First-principles data

amorphous oxide with a metal composition of In:Ga:Zn = 3:1:1, O atom (neighbours In at 2.20 Å (which has 6 O), In at 2.22 Å (6 O), In at 2.23 Å (5 O), In at 2.28 Å (5 O); 2.51 Å from the defect) at interstitial H (charge -1; as H on metal; nearest metals In at 1.9 Å, In at 1.9 Å, Ga at 3.2 Å, Ga at 3.3 Å and Ga at 3.3 Å); HSE06 ΔSCF on r2SCAN geometries (remark: not checked against measurements; a learned potential made the glass; usually not the lowest form at this charge; without the cell's charged background, about 0.2 eV higher per unit of positive charge); O 1s core-level binding energy shift relative to the O average in the defect-free film: -0.44 eV
dissociative electron attachment to gas-phase YCl₂(NiPr₂) producing YCl₂⁻ and NiPr₂; r2SCAN-D4//ωB97X-D3(BJ) (remark: not checked against measurements); thermodynamic threshold (T = 0 K): 2.55 eV
amorphous Ga-Zn oxide (Ga:Zn = 1:2), O atom (bonded to 1 Ga and 2 Zn at 1.83 to 1.94 Å), defect-free, quenched sample 3; DFT (r2SCAN) (remark: such values missed their lab check; a learned potential made the glass); oxygen-17 quadrupolar coupling C_Q: 4.29 MHz; EFG asymmetry parameter η: 0.85
clean (0001)-oriented α-Al₂O₃ surface, O atom (bonded to C and Ti) of intact adsorbed Ti(OMe)4, coverage 0.73 per nm²; r2SCAN+rVV10; oxygen–carbon bond length: 1.40 Å; oxygen–titanium bond length: 1.84 Å; height relative to the topmost heavy atom of the surface before adsorption: 3.4 Å
CHNH(ads) → HCN(ads) + H(ads) on Al/Cu-terminated θ-CuAl₂(101); rev-vdW-DF2 (remark: this method missed its lab check); activation energy from the adsorbed reactant: 1.32 eV
bare Ge(100), with buckled dimers (p(2×2)), one impact of a neutral 50 eV Ar atom, incident along the normal, aimed at a point 0.1 Å from the highest Ge atom, on a line that passes 0.10 Å from Ge at the top and 1.87 Å from Ge 1.6 Å below the top, slab at 0 K, at the moment of the greatest force on the projectile; r2SCAN molecular dynamics (remark: the slab is thin for this impact; one trajectory, not a mean); projectile depth below the topmost host atom (negative if above): -1.13 Å
reaction Si2H6* + F* → SiH3SiH2* + HF* on Si-terminated PtSi(011) (axes b < a < c) precovered with 5.1 F per nm², 1.58 nm² cell; harmonic transition-state theory on rev-vdW-DF2 (remark: this method missed its lab check on clean surfaces' barriers; it may split as it lands; the surface itself rearranges; only an estimate, as no saddle converged); 200 °C forward rate constant per site at unit coverages, log10(k/s⁻¹): -5.8; 300 °C forward rate constant per site at unit coverages, log10(k/s⁻¹): -2.8; 400 °C forward rate constant per site at unit coverages, log10(k/s⁻¹): -0.7
interstitial O near the interface of amorphous ZrO2 on amorphous Al2O3, 4.9 Å into the amorphous Al2O3 from interface 1, bonded to 2 Al + 1 O at charge +2, bonded to 4 Al at charge -2, Fermi level at the VBM of amorphous ZrO2, against O2 molecules; hybrid DFT (HSE06) (remark: one site in one model; includes a wider rearrangement of the stack; not converged with the cell's size; not checked against measurements); defect formation energy in charge state -1: 3.26 eV
an As vacancy near the interface of pseudomorphic In0.5Al0.5As on In0.5Ga0.5As(001), 9.5 Å into the In0.5Ga0.5As from interface 2, at a site bonded to 2 Ga + 2 In; hybrid DFT (HSE06) (remark: one site in one model); net spin moment of the cell at charge 0: 1 μB; minimum In–In distance across the vacancy (q = 0): 3.01 Å; peak single-atom spin from Hirshfeld population analysis, on Ga, in the 0 charge state: 0.34 μB
silanol-terminated SiO₂ (α-cristobalite, (101) face) with 4.9 single ≡Si–OH sites per nm², N atom (in C6H16HfN2O; bonded to 2 C and Hf; N-C 1.44 to 1.45 Å, N-Hf 2.16 Å) of the adsorbed product of the step O-Hf(NEtMe)3* + O → O-HfO(NEtMe)2* + NEtMe (earlier: Hf(NEtMe)4 binds at O-H and loses NEtMe as HNEtMe), coverage 0.61 per nm²; r2SCAN on r2SCAN+rVV10 geometries (remark: the product may have lower forms; less sure, as electrons probably drifted into a level that the hole pulls down); Bader charge of N with the core hole (hole charge included): -1.20 e; local spin magnetic moment on N in the core-hole state: 0.03 μB; increase in the adsorbate's Bader electron population with the core hole (an overestimate of the charge transfer): 0.15
bilayer of HfSSe (S-Hf-Se from the bottom) in AbC BaC stacking, sites lettered from the bottom, anions in capitals; r2SCAN+rVV10; spacing of the atomic planes bounding the van der Waals gap: 3.147 Å; frequency of the shearing vibration between rigid layers: 12.6 cm⁻¹; rigid-layer breathing mode frequency: 28.4 cm⁻¹
amorphous InGaO_x (In/Ga = 1/5), O atom (bonded to 2 In and 1 Ga; 3.70 Å from the defect) at interstitial H (charge +1; as a hydroxyl; nearest metals Ga at 2.4 Å, Ga at 2.5 Å, Ga at 2.9 Å, In at 3.0 Å and Ga at 3.1 Å); HSE06 on r2SCAN geometries (remark: such values missed their lab check; a learned potential made the glass; includes a lasting rearrangement of the glass); oxygen-17 quadrupolar coupling C_Q: 5.16 MHz
the reaction WOF4* → WOF3* + F* on Si-terminated tetragonal WSi2(112) precovered with 14.5 F per nm², 1.24 nm² cell; harmonic transition-state theory on optB88-vdW//rev-vdW-DF2 (remark: the same calculation in rev-vdW-DF2 missed its lab check on clean surfaces' barriers; the layer has a lower arrangement that the search missed; the surface itself rearranges; the layer rearranges into a higher form than its reference, and a lower one may exist; may include a further rebuilding of the surface; may be too fast, as any rise to the separated fragments isn't counted); log₁₀ of the reaction probability per gas-surface collision at 300 °C, without blocking by the layer: -16.6
bimolecular gas-phase insertion step GeH₂ + SiH₂I₂ → GeH₃SiHI₂; ωB97X-D3(BJ); entropy of the singlet-path transition state relative to the isolated reactants at 298 K and 1 bar: -149.1 J/(mol K); ΔZPE‡, singlet, vs. separated reactants: 7.8 kJ mol⁻¹
W(001)/orthorhombic Hf₀.₅Zr₀.₅O₂/W(001) stack with 6.0 extra O atoms per nm², O atom (bonded to 1 W at 2.00 Å and 2 Zr at 2.09 to 2.12 Å; 3.4 Å from the defect's centre; 2.1 Å into the orthorhombic Hf0.5Zr0.5O2 from the electrode's outer plane that the polarization points towards) at C on O's site (in the electrode's outer plane that the polarization points towards) in a stack; PBEsol ΔSCF on r2SCAN geometries (remark: atoms' shifts narrowly missed their lab check; one small model of the interface; the stack has a lower, rebuilt form; atoms move off their sites; the shift's zero is unsure by a few tenths of an eV); O 1s CLS referenced to the mean line 3 to 5.5 Å from the electrode in the orthorhombic Hf₀.₅Zr₀.₅O₂ without the defect: 0.04 eV; initial-state part of the O 1s shift (relative to the mean line 3 to 5.5 Å from the metal in the orthorhombic Hf0.5Zr0.5O2 without the defect): 0.57 eV; final-state (screening) part of the O 1s shift (relative to the mean line 3 to 5.5 Å from the metal in the orthorhombic Hf0.5Zr0.5O2 without the defect): -0.53 eV
O out-diffusion at the Al/Rh-terminated RhAl(110) surface, 1.3 O atoms/nm², from its most stable site 2.15 to 4.3 Å deep to that up to 2.15 Å deep; RPBE on rescaled rev-vdW-DF2 geometries (remark: not checked against measurements); overall activation barrier Ea (not ZPE-corrected): 0.21 eV